Simulation summary

With r2SCAN, we obtain for Ir4Pt2CoNiSi8 (Cm) (remark: doubtful: it includes the strain energy of another functional's geometry) an energy of mixing from Ir2PtNiSi4 and Ir2PtCoSi4 in the Pm structure of -9.045 meV/atom.